Computed values

Calculations on an O atom (bonded to 2 In and 1 Ga; to 3 In and 1 Ga without the defect; 2.98 Å from the defect) at an O vacancy holding one H (charge -1; as H on metal; the missing O was bonded to 3 In and 1 Ga; nearest metals Ga at 2.0 Å, In at 2.3 Å, In at 2.3 Å, In at 2.4 Å and Ga at 2.8 Å) in amorphous InGaZnO_x (In/Ga/Zn molar ratio 2/3/1) with HSE06 on r2SCAN geometries (remark: such values missed their lab check; a learned potential made the glass; it may ionize in a larger cell; metals trap two of the electrons, and in HSE06 such forms are almost never as stable as charge +1; includes a lasting rearrangement of the glass) yield a ¹⁷O quadrupolar coupling constant C_Q of 5.29 MHz.

With r2SCAN with semicore states, we obtain for an O atom (bonded to 4 In at 2.03 to 2.28 Å) in amorphous indium-gallium oxide (3:1 In:Ga) (defect-free, quenched sample 7) (remark: such values missed their lab check; a learned potential made the glass; the sign means little, as η is near 1) a ¹⁷O quadrupolar coupling constant C_Q of -1.45 MHz.

With LAK on r2SCAN geometries, we obtain for an O atom (bonded to 1 Ga and 2 Zn; 3.43 Å from the defect) at interstitial H (charge -1; as H on metal; nearest metals Zn at 1.7 Å, Ga at 1.8 Å, Ga at 2.7 Å, Zn at 2.8 Å and Zn at 3.0 Å) in amorphous gallium-zinc oxide (1:2 Ga:Zn) (remark: such values missed their lab check; a learned potential made the glass; usually not the lowest form at this charge; includes a lasting rearrangement of the glass; the sign means little, as η is near 1) a ¹⁷O quadrupolar coupling constant C_Q of 2.74 MHz.

Calculations on an O atom (bonded to 2 In, 1 Ga and 1 Zn; 3.42 Å from the defect) at interstitial H (charge -1; as H on metal; nearest metals Zn at 1.6 Å, In at 1.9 Å, Ga at 3.4 Å, Zn at 3.5 Å and Zn at 3.5 Å) in amorphous In-Ga-Zn oxide (In:Ga:Zn = 2:1:2) with DFT-r2SCAN (remark: such values missed their lab check; a learned potential made the glass; usually not the lowest form at this charge; the sign means little, as η is near 1) yield a ¹⁷O quadrupolar coupling constant C_Q of -1.83 MHz and an electric field gradient asymmetry parameter of 0.95.